DFT results

According to r²SCAN+rVV10, a (100)-oriented surface of Sc4Bi3Sb [Pm-3m] has a surface energy of 0.7 J/m2.
At the r2SCAN level, a (11-21)-oriented surface of Ni3Pt3GeSi2 [P-62m] (no spin) shows a surface energy of 1.5 J/m2.
At the r²SCAN+rVV10 level, a (01-12)-oriented surface of Ca3TeSe2 [P-3m1] shows a surface energy of 0.5 J/m2.
According to r2SCAN, a (01-18)-oriented surface of Rh5Ge3 [R-3m] has a surface energy of 1.8 J/m2.